Computed values

formula, space group, theory, volume [Å³/atom]
PbHg4S3Se2, "I4mm, No. 107", DFT-r2SCAN, 23.5
V4W, "I4/m, No. 87", r2SCAN+SOC, 13.8